{"formula": "terbium scandium telluride TbScTe", "sg": "P4/nmm", "xc": "r2SCAN+rVV10", "K0 [GPa]": 75}
{"formula": "silver gold selenide AgAuSe2", "sg": "P21/c", "xc": "DFT (r2SCAN)", "K0 [GPa]": 44}
{"formula": "MnP2O6", "sg": "C2/c", "xc": "r2SCAN+U", "K0 [GPa]": 77}
{"formula": "HfZr2Zn intermetallic", "sg": "Cmcm", "xc": "DFT (r2SCAN)", "K0 [GPa]": 104}
{"formula": "scandium palladium telluride Sc7Pd2Te2", "sg": "Imm2", "xc": "DFT (r2SCAN)", "K0 [GPa]": 78}
{"formula": "Li2AuGa", "sg": "F-43m", "xc": "DFT (r2SCAN)", "K0 [GPa]": 69}
{"formula": "NiCu6Zn12 intermetallic", "sg": "R-3", "xc": "r2SCAN+rVV10", "K0 [GPa]": 126}
{"formula": "lithium mercury vanadium oxide LiHgVO4", "sg": "Cmcm", "xc": "r2SCAN+U", "K0 [GPa]": 61}
{"formula": "Hg2PbGeP4", "sg": "I-4", "xc": "DFT (r2SCAN)", "K0 [GPa]": 64}
{"formula": "RuZn5 intermetallic", "sg": "Immm", "xc": "DFT (r2SCAN)", "K0 [GPa]": 139}
{"formula": "iridium vanadium oxide IrVO5", "sg": "Pnma", "xc": "r2SCAN+U", "K0 [GPa]": 101}
{"formula": "zirconium cobalt nitride Zr4Co2N", "sg": "Fd-3m", "xc": "DFT-PBEsol", "K0 [GPa]": 171}